First-principles data

| Compound | Case | Functional | Remark | Result |
|---|---|---|---|---|
| the gas-phase reaction MoO2(Me-amd)2 + H2 → MoO2H(Me-amd) + HMe-amd | Me-amd: N,N'-dimethylacetamidinato | CCSD(T)//PBE0-D3(BJ) | not checked against measurements | ΔH_298K for the reaction 80.6 kJ/mol |
| gas-phase reaction RhF4 → RhF3 + F | - | rev-vdW-DF2//PBE0-D3(BJ) | not checked against measurements | ΔH_298K of reaction 346.2 kJ/mol |
| gas-phase reaction Rh(allyl)3 + H2 → Rh(allyl)2H + propene | - | ωB97M(2)//PBE0-D3(BJ) | not checked against measurements | ΔH_298K for the reaction 33.8 kJ/mol |
| the gas-phase reaction Rh2Cl2(PF3)4 → Rh2Cl2(PF3)3 + PF3 | - | rev-vdW-DF2//PBE0-D3(BJ) | not checked against measurements | ΔH_298K of reaction 197.0 kJ/mol |
| gas-phase formation of Ga(C2H5)2Cl and SiH2ClCH2CH3 from Ga(C2H5)3 and SiH2Cl2 via ligand exchange | - | ωB97M-V//ωB97X-D3(BJ) | not checked against measurements | 298 K reaction enthalpy -71.9 kJ/mol; ΔG of reaction at 100 °C and 1 bar -75.8 kJ/mol; ΔG of reaction at 200 °C and 1 bar -77.2 kJ/mol; ΔG of reaction at 300 °C and 1 bar -78.6 kJ/mol; ΔG of reaction at 400 °C and 1 bar -80.1 kJ/mol |
| the gas-phase oxidative addition Mo(CO)5 + HCl → MoHCl(CO)5 | - | PW6B95-D3(BJ)//ωB97X-D3(BJ) | the same calculation in ωB97M-V missed its lab check on transition metals' reaction enthalpies | 298 K reaction enthalpy -60.5 kJ/mol |
| the gas-phase ligand exchange SiH(CH3)3 + Al(CH3)3 → Si(CH3)4 + AlH(CH3)2 | - | CCSD(T)//ωB97X-D3(BJ) | not checked against measurements | 298 K reaction enthalpy -2.2 kJ/mol |
| gas-phase ligand exchange Ti(N(CH3)2)4 + AlH3 → TiH(N(CH3)2)3 + AlH2(N(CH3)2) | - | ωB97M-V//ωB97X-D3(BJ) | not checked against measurements | 298 K reaction enthalpy -7.8 kJ/mol; ΔG of reaction at 100 °C and 1 bar -13.2 kJ/mol; ΔG of reaction at 200 °C and 1 bar -16.0 kJ/mol; ΔG of reaction at 300 °C and 1 bar -18.9 kJ/mol; ΔG of reaction at 400 °C and 1 bar -22.0 kJ/mol |